Computed values

crystal	space group	case	theory	remark	result
InGaZnO4	No. 10	complex formed by W replacing In and interstitial F, Ga and Zn ordered in rows, charge +1, spin 1/2, on the In site with 6 O at a mean 2.19 Å, about Cs symmetry, nucleus: O with 1 Zn at 2.05 Å, 1 W at 2.08 Å and 2 In at 2.13 to 2.19 Å, 2.08 Å from the atom with the most spin, mean of 2 alike	DD-PBE0 on HSE06 geometries	sensitive to the k-mesh	¹⁷O hyperfine coupling (Axx + Ayy + Azz)/3 -1.40 MHz; ¹⁷O dipolar hyperfine coupling T (A∥ = a_iso + 2T) -3.99 MHz; quadrupolar coupling constant χ of oxygen-17 -0.81 MHz; Voronoi spin population of the atom 0.040 electrons
zircon (ZrSiO4)	-	complex formed by F replacing O and La replacing Zr, charge +1, spin 1/2, about C1 symmetry, nucleus: O with 1 Si at 1.66 Å and 2 Zr at 2.21 to 2.30 Å, 2.26 Å from the atom with the most spin	r2SCAN on HSE06 geometries	the defect's images may have set the spin's place; in a test radical the isotropic part was over 25% off the all-electron value	¹⁷O hyperfine coupling (Axx + Ayy + Azz)/3 -64.6 MHz; ¹⁷O dipolar hyperfine coupling T (A∥ = a_iso + 2T) -55.2 MHz
o-HfO2	No. 29	complex formed by Y replacing Hf and an O-site vacancy, charge 0, spin 1/2, on the O site with 3 Hf at a mean 2.10 Å, about C1 symmetry, nucleus: O with 4 Hf at 2.09 to 2.33 Å, 2.2 Å from the atom with the most spin	HSE06 hybrid DFT	the electron may be partly the host's own	¹⁷O hyperfine coupling (Axx + Ayy + Azz)/3 -16.2 MHz; ¹⁷O dipolar hyperfine coupling T (A∥ = a_iso + 2T) -4.82 MHz; Voronoi spin population of the atom 0.075 electrons; atomic s spin population ρs (PAW sphere) 0.002 electrons; site-projected net spin of p character (PAW sphere) 0.019 electrons
C-type Y2O3	-	complex formed by Ca replacing Y and F replacing O, charge -1, spin 1/2, on the Y site with 6 O at a mean 2.28 Å, about C1 symmetry, nucleus: O with 4 Y at 2.21 to 2.28 Å, 2.25 Å from the atom with the most spin	PBEsol on HSE06 geometries	-	¹⁷O hyperfine coupling (Axx + Ayy + Azz)/3 -12.4 MHz; ¹⁷O dipolar hyperfine coupling T (A∥ = a_iso + 2T) -2.97 MHz; Voronoi spin population of the atom 0.060 electrons
sapphire (Al2O3)	-	complex formed by Cl replacing O and Zr replacing Al, charge 0, spin 1, about C1 symmetry, nucleus: O with 3 Al at 1.78 to 1.92 Å and 1 Zr at 2.11 Å, 2.11 Å from the atom with the most spin	r2SCAN on HSE06 geometries	the ground state is unsure; in a test radical the isotropic part was over 25% off the all-electron value	¹⁷O hyperfine coupling (Axx + Ayy + Azz)/3 -5.14 MHz; ¹⁷O dipolar hyperfine coupling T (A∥ = a_iso + 2T) 2.32 MHz
m-ZrO2	-	complex formed by La replacing Zr and Sc replacing Zr, charge -1, spin 1/2, about C1 symmetry, nucleus: O with 3 Zr at 2.05 to 2.15 Å, 4.91 Å from the atom with the most spin	r2SCAN on HSE06 geometries	this charge is never the stable one; in a test radical the isotropic part was over 25% off the all-electron value	¹⁷O hyperfine coupling (Axx + Ayy + Azz)/3 -4.09 MHz; ¹⁷O dipolar hyperfine coupling T (A∥ = a_iso + 2T) -3.40 MHz
ordered Hf0.5Zr0.5O2	No. 7	Cr replacing Hf, polar orthorhombic phase, Hf and Zr in alternate (001) planes, charge -2, spin 2, about C1 symmetry, nucleus: O with 2 Zr at 1.95 to 2.05 Å and 1 Cr at 2.28 Å, 2.28 Å from the atom with the most spin	PBEsol on HSE06 geometries	-	¹⁷O hyperfine coupling (Axx + Ayy + Azz)/3 -11.0 MHz; ¹⁷O dipolar hyperfine coupling T (A∥ = a_iso + 2T) -1.08 MHz; quadrupolar coupling constant χ of oxygen-17 0.92 MHz; Voronoi spin population of the atom 0.057 electrons
c-In2O3	-	Cd replacing In, charge +1, spin 1, on the In site with 6 O at a mean 2.19 Å, about C2 symmetry, nucleus: O with 3 In at 2.19 to 2.29 Å and 1 Cd at 2.36 Å, with the most spin, mean of 2 alike	PBEsol on HSE06 geometries	a lower, rearranged state exists	¹⁷O hyperfine coupling (Axx + Ayy + Azz)/3 -7.76 MHz; ¹⁷O dipolar hyperfine coupling T (A∥ = a_iso + 2T) -28.2 MHz; quadrupolar coupling constant χ of oxygen-17 -4.83 MHz; Voronoi spin population of the atom 0.376 electrons
MgO	No. 225	complex formed by N replacing O and N replacing O, charge +1, spin 1/2, about D2h symmetry, nucleus: O with 6 Mg at 2.06 to 2.15 Å, 3.35 Å from the atom with the most spin, mean of 8 alike	HSE06 hybrid DFT	this charge is never the stable one	¹⁷O hyperfine coupling (Axx + Ayy + Azz)/3 -0.68 MHz; ¹⁷O dipolar hyperfine coupling T (A∥ = a_iso + 2T) -0.56 MHz; quadrupolar coupling constant χ of oxygen-17 -0.69 MHz; η 0.58; Voronoi spin population of the atom 0.002 electrons; site-projected net spin of p character (PAW sphere) 0.002 electrons
α-quartz SiO2	No. 154	Tc replacing Si, charge +1, spin 1, about C2 symmetry, nucleus: O with 1 Si at 1.66 Å and 1 Tc at 1.80 Å, 1.8 Å from the atom with the most spin, mean of 2 alike	r2SCAN on HSE06 geometries	in a test radical the isotropic part was over 25% off the all-electron value	¹⁷O hyperfine coupling (Axx + Ayy + Azz)/3 -11.2 MHz; ¹⁷O dipolar hyperfine coupling T (A∥ = a_iso + 2T) 6.03 MHz
tetragonal GeO2	-	Ag replacing Ge, charge 0, spin 1/2, about D2h symmetry, nucleus: O with 2 Ge at 1.82 Å and 1 Ag at 2.05 Å, 2.05 Å from the atom with the most spin, mean of 2 alike	HSE06 hybrid DFT	-	¹⁷O hyperfine coupling (Axx + Ayy + Azz)/3 -115 MHz; ¹⁷O dipolar hyperfine coupling T (A∥ = a_iso + 2T) -30.0 MHz; quadrupolar coupling constant χ of oxygen-17 8.56 MHz; η 0.00; Voronoi spin population of the atom 0.176 electrons; atomic s spin population ρs (PAW sphere) 0.014 electrons